orthorhombic Lu₂ReC₂ (space group Pnma), crystal structure from r2SCAN, cell edges b, a, c in order of increasing length; DFT (r2SCAN); areal ballistic conductance for transport normal to the (001) plane 0.240 ×10¹⁵ S/m²; areal ballistic conductance for transport normal to the (100) plane 0.316 ×10¹⁵ S/m²; areal ballistic conductance for transport normal to the (010) plane 0.315 ×10¹⁵ S/m²; areal ballistic conductance for transport normal to the (110) plane 0.331 ×10¹⁵ S/m²; areal ballistic conductance for transport normal to the (101) plane 0.285 ×10¹⁵ S/m²; areal ballistic conductance for transport normal to the (011) plane 0.323 ×10¹⁵ S/m²
hexagonal ZrNiGa (space group P6̄2m), r2SCAN-relaxed structure; LAK; areal ballistic conductance for transport normal to the (0001) plane 0.573 ×10¹⁵ S/m²; areal ballistic conductance for transport normal to the (101̄0) plane 0.0719 ×10¹⁵ S/m²; areal ballistic conductance for transport normal to the (112̄0) plane 0.0728 ×10¹⁵ S/m²; areal ballistic conductance for transport normal to the (101̄1) plane 0.495 ×10¹⁵ S/m²
Chevrel-phase LaMo₆S₈, r2SCAN-relaxed structure; LAK; areal ballistic conductance for transport normal to the (0001) plane 0.225 ×10¹⁵ S/m²; areal ballistic conductance for transport normal to the (101̄0) plane 0.105 ×10¹⁵ S/m²; areal ballistic conductance for transport normal to the (112̄0) plane 0.104 ×10¹⁵ S/m²; areal ballistic conductance for transport normal to the (101̄1) plane 0.153 ×10¹⁵ S/m²
ZrPdSb (space group Pnma), r2SCAN structure, axes b < a < c; DFT (PBEsol); areal ballistic conductance for transport normal to the (001) plane 0.258 ×10¹⁵ S/m²; areal ballistic conductance for transport normal to the (100) plane 0.311 ×10¹⁵ S/m²; areal ballistic conductance for transport normal to the (010) plane 0.221 ×10¹⁵ S/m²; areal ballistic conductance for transport normal to the (110) plane 0.249 ×10¹⁵ S/m²; areal ballistic conductance for transport normal to the (101) plane 0.314 ×10¹⁵ S/m²; areal ballistic conductance for transport normal to the (011) plane 0.230 ×10¹⁵ S/m²
tetragonal Ba₂Nb₅O₉ (space group P4/mmm), r2SCAN-relaxed structure; hybrid DFT (HSE06); areal ballistic conductance for transport normal to the (001) plane 0.0534 ×10¹⁵ S/m²; areal ballistic conductance for transport normal to the (100) plane 0.297 ×10¹⁵ S/m²; areal ballistic conductance for transport normal to the (110) plane 0.273 ×10¹⁵ S/m²; areal ballistic conductance for transport normal to the (101) plane 0.281 ×10¹⁵ S/m²; areal ballistic conductance for transport normal to the (111) plane 0.266 ×10¹⁵ S/m²
cubic Lu₃Ni₆Si₂ (space group Im3̄m), r2SCAN-relaxed structure; LAK; areal ballistic conductance for transport normal to the (001) plane 0.126 ×10¹⁵ S/m²; areal ballistic conductance for transport normal to the (110) plane 0.126 ×10¹⁵ S/m²; areal ballistic conductance for transport normal to the (111) plane 0.128 ×10¹⁵ S/m²
tetragonal MgIn (space group P4/mmm), r2SCAN-relaxed structure; DFT (r2SCAN); areal ballistic conductance for transport normal to the (001) plane 0.848 ×10¹⁵ S/m²; areal ballistic conductance for transport normal to the (100) plane 0.903 ×10¹⁵ S/m²; areal ballistic conductance for transport normal to the (110) plane 0.991 ×10¹⁵ S/m²; areal ballistic conductance for transport normal to the (101) plane 0.892 ×10¹⁵ S/m²; areal ballistic conductance for transport normal to the (111) plane 0.980 ×10¹⁵ S/m²
B19 AuCd (space group Pmma); TASK (remark: not checked against measurements); areal ballistic conductance for transport normal to the (111) plane 0.797 ×10¹⁵ S/m²; average Sharvin conductance per unit area over all plane orientations 0.807 ×10¹⁵ S/m²
Ti2CdC (space group P63/mmc), r2SCAN structure; hybrid DFT (HSE06); areal ballistic conductance for transport normal to the (0001) plane 0.185 ×10¹⁵ S/m²; areal ballistic conductance for transport normal to the (101̄0) plane 0.634 ×10¹⁵ S/m²; areal ballistic conductance for transport normal to the (112̄0) plane 0.615 ×10¹⁵ S/m²; areal ballistic conductance for transport normal to the (101̄1) plane 0.625 ×10¹⁵ S/m²
orthorhombic TiNiSi (space group Pnma), r2SCAN structure, axes b < a < c; DFT (PBEsol); areal ballistic conductance for transport normal to the (001) plane 0.0644 ×10¹⁵ S/m²; areal ballistic conductance for transport normal to the (100) plane 0.0642 ×10¹⁵ S/m²; areal ballistic conductance for transport normal to the (010) plane 0.0845 ×10¹⁵ S/m²; areal ballistic conductance for transport normal to the (110) plane 0.0815 ×10¹⁵ S/m²; areal ballistic conductance for transport normal to the (101) plane 0.0651 ×10¹⁵ S/m²; areal ballistic conductance for transport normal to the (011) plane 0.0811 ×10¹⁵ S/m²
tetragonal ScAu₂ (space group I4/mmm), r2SCAN-relaxed structure; DFT (r2SCAN); areal ballistic conductance for transport normal to the (001) plane 0.415 ×10¹⁵ S/m²; areal ballistic conductance for transport normal to the (100) plane 0.446 ×10¹⁵ S/m²; areal ballistic conductance for transport normal to the (110) plane 0.487 ×10¹⁵ S/m²; areal ballistic conductance for transport normal to the (101) plane 0.458 ×10¹⁵ S/m²; areal ballistic conductance for transport normal to the (111) plane 0.479 ×10¹⁵ S/m²
orthorhombic YNi₄Si (space group Cmmm), r2SCAN-relaxed structure, c < a < b; hybrid DFT (HSE06); areal ballistic conductance for transport normal to the (001) plane 0.634 ×10¹⁵ S/m²; areal ballistic conductance for transport normal to the (100) plane 0.523 ×10¹⁵ S/m²; areal ballistic conductance for transport normal to the (010) plane 0.696 ×10¹⁵ S/m²; areal ballistic conductance for transport normal to the (110) plane 0.556 ×10¹⁵ S/m²; areal ballistic conductance for transport normal to the (101) plane 0.602 ×10¹⁵ S/m²; areal ballistic conductance for transport normal to the (011) plane 0.683 ×10¹⁵ S/m²
orthorhombic TaRuSi (space group Ima2), r2SCAN-relaxed structure, c < a < b; r2SCAN+SOC; areal ballistic conductance for transport normal to the (001) plane 0.163 ×10¹⁵ S/m²; areal ballistic conductance for transport normal to the (100) plane 0.443 ×10¹⁵ S/m²; areal ballistic conductance for transport normal to the (010) plane 0.174 ×10¹⁵ S/m²; areal ballistic conductance for transport normal to the (110) plane 0.385 ×10¹⁵ S/m²; areal ballistic conductance for transport normal to the (101) plane 0.317 ×10¹⁵ S/m²; areal ballistic conductance for transport normal to the (011) plane 0.172 ×10¹⁵ S/m²
orthorhombic Y₂B₃C₂ (space group Cmmm), r2SCAN-relaxed structure, a < c < b; r2SCAN+SOC; areal ballistic conductance for transport normal to the (001) plane 0.461 ×10¹⁵ S/m²; areal ballistic conductance for transport normal to the (100) plane 0.504 ×10¹⁵ S/m²; areal ballistic conductance for transport normal to the (010) plane 0.646 ×10¹⁵ S/m²; areal ballistic conductance for transport normal to the (110) plane 0.515 ×10¹⁵ S/m²; areal ballistic conductance for transport normal to the (101) plane 0.493 ×10¹⁵ S/m²; areal ballistic conductance for transport normal to the (011) plane 0.478 ×10¹⁵ S/m²
orthorhombic YPt₂Si (space group Pnma), r2SCAN-relaxed structure, c < b < a; LAK; areal ballistic conductance for transport normal to the (111) plane 0.317 ×10¹⁵ S/m²
hexagonal SnNbS₂ (space group P6₃/mmc), r2SCAN-relaxed structure; r2SCAN+SOC; areal ballistic conductance for transport normal to the (0001) plane 0.0947 ×10¹⁵ S/m²; areal ballistic conductance for transport normal to the (101̄0) plane 0.377 ×10¹⁵ S/m²; areal ballistic conductance for transport normal to the (112̄0) plane 0.359 ×10¹⁵ S/m²; areal ballistic conductance for transport normal to the (101̄1) plane 0.376 ×10¹⁵ S/m²
hexagonal La₇Pd₃ (space group P6₃mc), r2SCAN-relaxed structure; LAK; areal ballistic conductance for transport normal to the (0001) plane 0.299 ×10¹⁵ S/m²; areal ballistic conductance for transport normal to the (101̄0) plane 0.210 ×10¹⁵ S/m²; areal ballistic conductance for transport normal to the (112̄0) plane 0.214 ×10¹⁵ S/m²; areal ballistic conductance for transport normal to the (101̄1) plane 0.271 ×10¹⁵ S/m²
orthorhombic MgAlSi (space group Pnma); DFT (PBEsol) (remark: not checked against measurements); areal ballistic conductance for transport normal to the (001) plane 0.597 ×10¹⁵ S/m²; areal ballistic conductance for transport normal to the (100) plane 0.320 ×10¹⁵ S/m²; areal ballistic conductance for transport normal to the (010) plane 0.697 ×10¹⁵ S/m²; areal ballistic conductance for transport normal to the (110) plane 0.619 ×10¹⁵ S/m²; areal ballistic conductance for transport normal to the (101) plane 0.449 ×10¹⁵ S/m²; areal ballistic conductance for transport normal to the (011) plane 0.664 ×10¹⁵ S/m²
fluorite-type PtGa2 (space group Fm-3m); TASK (remark: not checked against measurements); areal ballistic conductance for transport normal to the (001) plane 0.938 ×10¹⁵ S/m²; areal ballistic conductance for transport normal to the (110) plane 0.889 ×10¹⁵ S/m²; areal ballistic conductance for transport normal to the (111) plane 0.930 ×10¹⁵ S/m²; average Sharvin conductance per unit area over all plane orientations 0.918 ×10¹⁵ S/m²
orthorhombic NiSi (space group Pmmn), in the setting with a < b; hybrid DFT (HSE06) (remark: not checked against measurements); areal ballistic conductance for transport normal to the (001) plane 0.592 ×10¹⁵ S/m²; areal ballistic conductance for transport normal to the (100) plane 0.509 ×10¹⁵ S/m²; areal ballistic conductance for transport normal to the (010) plane 0.491 ×10¹⁵ S/m²; areal ballistic conductance for transport normal to the (110) plane 0.504 ×10¹⁵ S/m²; areal ballistic conductance for transport normal to the (101) plane 0.572 ×10¹⁵ S/m²; areal ballistic conductance for transport normal to the (011) plane 0.554 ×10¹⁵ S/m²
orthorhombic YNiGe₃ (space group Cmmm), r2SCAN-relaxed structure, a < c < b; LAK; areal ballistic conductance for transport normal to the (001) plane 0.411 ×10¹⁵ S/m²; areal ballistic conductance for transport normal to the (100) plane 0.438 ×10¹⁵ S/m²; areal ballistic conductance for transport normal to the (010) plane 0.192 ×10¹⁵ S/m²; areal ballistic conductance for transport normal to the (110) plane 0.431 ×10¹⁵ S/m²; areal ballistic conductance for transport normal to the (101) plane 0.394 ×10¹⁵ S/m²; areal ballistic conductance for transport normal to the (011) plane 0.405 ×10¹⁵ S/m²
hexagonal Lu₂Ni₁₂P₇ (space group P6̄), r2SCAN-relaxed structure; DFT (PBEsol); areal ballistic conductance for transport normal to the (0001) plane 0.413 ×10¹⁵ S/m²; areal ballistic conductance for transport normal to the (101̄0) plane 0.162 ×10¹⁵ S/m²; areal ballistic conductance for transport normal to the (112̄0) plane 0.163 ×10¹⁵ S/m²; areal ballistic conductance for transport normal to the (101̄1) plane 0.381 ×10¹⁵ S/m²
Mg2Tl (space group P-62m), r2SCAN structure; hybrid DFT (HSE06); areal ballistic conductance for transport normal to the (0001) plane 0.550 ×10¹⁵ S/m²; areal ballistic conductance for transport normal to the (101̄0) plane 0.380 ×10¹⁵ S/m²; areal ballistic conductance for transport normal to the (112̄0) plane 0.374 ×10¹⁵ S/m²; areal ballistic conductance for transport normal to the (101̄1) plane 0.545 ×10¹⁵ S/m²
tetragonal Zr₂PdSb₃ (space group P4̄m2), r2SCAN-relaxed structure; hybrid DFT (HSE06); areal ballistic conductance for transport normal to the (001) plane 0.146 ×10¹⁵ S/m²; areal ballistic conductance for transport normal to the (100) plane 0.471 ×10¹⁵ S/m²; areal ballistic conductance for transport normal to the (110) plane 0.412 ×10¹⁵ S/m²; areal ballistic conductance for transport normal to the (101) plane 0.435 ×10¹⁵ S/m²; areal ballistic conductance for transport normal to the (111) plane 0.396 ×10¹⁵ S/m²
La2Al3Ge4 (space group Cmce), r2SCAN structure, axes a < c < b; LAK; areal ballistic conductance for transport normal to the (111) plane 0.314 ×10¹⁵ S/m²
cubic LiCu₂Ge (space group Fm3̄m), r2SCAN-relaxed structure; LAK; areal ballistic conductance for transport normal to the (001) plane 0.800 ×10¹⁵ S/m²; areal ballistic conductance for transport normal to the (110) plane 0.787 ×10¹⁵ S/m²; areal ballistic conductance for transport normal to the (111) plane 0.806 ×10¹⁵ S/m²
LaRh3Si2 (space group Imma), r2SCAN structure, axes c < a < b; r2SCAN+SOC; areal ballistic conductance for transport normal to the (001) plane 0.139 ×10¹⁵ S/m²; areal ballistic conductance for transport normal to the (100) plane 0.227 ×10¹⁵ S/m²; areal ballistic conductance for transport normal to the (010) plane 0.168 ×10¹⁵ S/m²; areal ballistic conductance for transport normal to the (110) plane 0.221 ×10¹⁵ S/m²; areal ballistic conductance for transport normal to the (101) plane 0.190 ×10¹⁵ S/m²; areal ballistic conductance for transport normal to the (011) plane 0.151 ×10¹⁵ S/m²
tetragonal CaIr₂Ge₂ (space group I4/mmm), r2SCAN-relaxed structure; hybrid DFT (HSE06); areal ballistic conductance for transport normal to the (001) plane 0.478 ×10¹⁵ S/m²; areal ballistic conductance for transport normal to the (100) plane 0.355 ×10¹⁵ S/m²; areal ballistic conductance for transport normal to the (110) plane 0.339 ×10¹⁵ S/m²; areal ballistic conductance for transport normal to the (101) plane 0.376 ×10¹⁵ S/m²; areal ballistic conductance for transport normal to the (111) plane 0.350 ×10¹⁵ S/m²
cubic Rh₂As (space group Fm3̄m), r2SCAN-relaxed structure; DFT (PBEsol); areal ballistic conductance for transport normal to the (001) plane 0.747 ×10¹⁵ S/m²; areal ballistic conductance for transport normal to the (110) plane 0.713 ×10¹⁵ S/m²; areal ballistic conductance for transport normal to the (111) plane 0.725 ×10¹⁵ S/m²
orthorhombic YIrSn (space group Pnma), crystal structure from r2SCAN, cell edges b, a, c in order of increasing length; hybrid DFT (HSE06); areal ballistic conductance for transport normal to the (111) plane 0.438 ×10¹⁵ S/m²
hexagonal Zr₅AlSn₃ (space group P6₃/mcm), r2SCAN-relaxed structure; DFT (PBEsol); areal ballistic conductance for transport normal to the (0001) plane 0.503 ×10¹⁵ S/m²; areal ballistic conductance for transport normal to the (101̄0) plane 0.226 ×10¹⁵ S/m²; areal ballistic conductance for transport normal to the (112̄0) plane 0.229 ×10¹⁵ S/m²; areal ballistic conductance for transport normal to the (101̄1) plane 0.432 ×10¹⁵ S/m²
tetragonal BaCu₂Sb₂ (space group P4/nmm), r2SCAN-relaxed structure; DFT (PBEsol); areal ballistic conductance for transport normal to the (001) plane 0.185 ×10¹⁵ S/m²; areal ballistic conductance for transport normal to the (100) plane 0.480 ×10¹⁵ S/m²; areal ballistic conductance for transport normal to the (110) plane 0.418 ×10¹⁵ S/m²; areal ballistic conductance for transport normal to the (101) plane 0.452 ×10¹⁵ S/m²; areal ballistic conductance for transport normal to the (111) plane 0.407 ×10¹⁵ S/m²